## MgCd2Zn5Te8 in P3m1
PET-OMat-S+D3(BJ) (machine-learned potential) results
lowest Γ-point phonon frequency excluding acoustic modes (imaginary reported as negative): 15.56 cm^-1
average lattice thermal conductivity at 300 K: 3.130 W/(m·K)
κ_lat ⊥ c at 300 K: 3.604 W/(m·K)
c-axis lattice thermal conductivity at 300 K: 2.183 W/(m·K)
average lattice thermal conductivity of the isotopically pure crystal at 300 K: 3.195 W/(m·K)

## Al4BAs3Sb2 in R3m
PET-OMat-S (machine-learned potential) results
lowest Γ-point phonon frequency excluding acoustic modes (imaginary reported as negative): 37.59 cm^-1

## ZrCuGa2 in P4/nmm
MACE-MPA-0 (machine-learned potential) results
lowest Γ-point phonon frequency excluding acoustic modes (imaginary reported as negative): 62.00 cm^-1

## YMn2Sn2 in I4/mmm
DFT-r2SCAN results
remark: not the ground state
lowest Γ-point phonon frequency excluding acoustic modes (imaginary reported as negative): 65.96 cm^-1

## AgCu4Sn in F-43m
MACE-MPA-0 (machine-learned potential) results
lowest Γ-point phonon frequency excluding acoustic modes (imaginary reported as negative): 60.97 cm^-1

## VTaC in R3m
DFT-HSE06 results
lowest Γ-point phonon frequency excluding acoustic modes (imaginary reported as negative): 184.9 cm^-1

## PdPt2Pb2 in R-3m
DFT-HSE06 results
lowest Γ-point phonon frequency excluding acoustic modes (imaginary reported as negative): 72.41 cm^-1

## HfTiZnIn in P4mm
DFT-HSE06 results
lowest Γ-point phonon frequency excluding acoustic modes (imaginary reported as negative): 96.62 cm^-1

## ScMo5 in C2/m, at 6 GPa
MACE-MPA-0 (machine-learned potential) results
lowest Γ-point phonon frequency excluding acoustic modes (imaginary reported as negative): 133.3 cm^-1

## HfZr2Pt3Sn3 in Amm2, in the unit cell of HfZr2Pt3Zn3
DFT-PBEsol results
lowest Γ-point phonon frequency excluding acoustic modes (imaginary reported as negative): -66.32 cm^-1

## Zr2VFe3 in R-3m, at a pressure of 4 GPa
DFT-PBEsol results
lowest Γ-point phonon frequency excluding acoustic modes (imaginary reported as negative): 145.0 cm^-1

## K2PtS2 in Immm, (010) biaxial strain, ε = +1%
DFT-PBEsol results
lowest Γ-point phonon frequency excluding acoustic modes (imaginary reported as negative): 85.92 cm^-1
orientationally averaged electronic relative permittivity ε_r,∞: 5.594
zero-frequency electronic refractive index (directional average): 2.365